| formula | symmetry | case | theory | remark | result | expt. |
|---|---|---|---|---|---|---|
| HfRuNiZn | Pmmm | - | r2SCAN | - | density 11.74 g/cm^3; mean distance to the closest neighbouring atom 2.647 angstrom; cell length a 3.387 angstrom; lattice parameter b 4.070 angstrom; length of lattice vector c 4.142 angstrom; ⟨dNN⟩ (Hf site, 14-fold coordination) 2.834 angstrom | - |
| CuPN₂ | I-42d | (110) biaxial strain, ε = -0.8% | r2SCAN | without LO-TO splitting | ω_max(Γ) 1028 cm^-1 | - |
| CuHg2AlTe4 | I-4 | - | r²SCAN+D3(BJ)-ATM | - | cell volume per atom 31 Å3/atom | - |
| copper calcium chloride (Cu₂CaCl₄) | P-42m | - | GFN1-xTB (tight binding) | - | electron effective mass m* 0.46 m_0 | - |
| A15 niobium-germanium | Pm-3n | under uniaxial strain of +3% in the [001] direction | r2SCAN | - | density 8.470 g/cm^3; mean distance to the closest neighbouring atom 2.612 angstrom; shortest Nb–neighbor distance in the first coordination shell 2.464 angstrom; longest center-to-vertex distance in the Nb coordination polyhedron 3.240 angstrom; mean transverse strain ε_trans -0.971 % | unstrained Nb3Ge (β-W type, Pm-3n): density 8.47 g/cm³ (X-ray density) |
| Cu3AgSi2Se6 | P1 | - | PBEsol | - | cell volume per atom 21 Å3/atom | - |
| InGa₄PAs₄ | Cm | - | PBEsol | - | electron effective mass m* 0.03 m_0 | - |
| potassium rubidium fluoride (KRb₂F₃) | I4/mmm | - | DD-r²SCANH | - | calculated minimum direct band gap 9.125 eV | - |